Calculations on a Zn atom (with a share of the trapped electrons; neighbours O at 2.00, 2.00 and 2.40 Å; nearest metal In at 2.61 Å; 3.88 Å from the defect) at interstitial H (charge -1; as a hydroxyl; nearest metals Zn at 2.3 Å, Ga at 2.3 Å, In at 2.6 Å, In at 2.8 Å and In at 2.8 Å) in InGaZnO4 in a low-density amorphous state at 4.75 g/cm³ with r²SCAN (remark: a learned potential made the glass; it may ionize in a larger cell; metals trap two of the electrons, and in HSE06 such forms are almost never as stable as charge +1; includes a lasting rearrangement of the glass) yield a gain of s electrons in the atom's sphere (relative to the same atom without the defect) of 0.09.